Simulation summary

Ti2MnGe (space group F-43m), double counting: fixed, bands: pbesol, kelvin: 600 / PBEsol+DMFT at 600 K with a fixed double counting / magnetic-ion character at the poorer band edge in DMFT, set to 0 if gapless or if a wide band determines the gap: 0.00 %
Ca3TiO4 (space group P-1) / r2SCAN+U / formation enthalpy: -3.08 eV atom⁻¹
BeAs₂O₆ (space group P3̄1m, No. 162) / hybrid DFT (HSE06) / calculated Eg^dir: 4.96 eV / density: 5.38 g/cm3 / energy above the convex hull of competing phases: 205 meV per atom
Rh₂WO₇ (space group P2₁/c, No. 14) / r2SCAN+rVV10 / density: 7.56 g/cm3 / energy above the convex hull of competing phases: 59 meV per atom / cohesive energy: 5.47 eV atom⁻¹ / density of states at the Fermi energy: 0.26 per eV per atom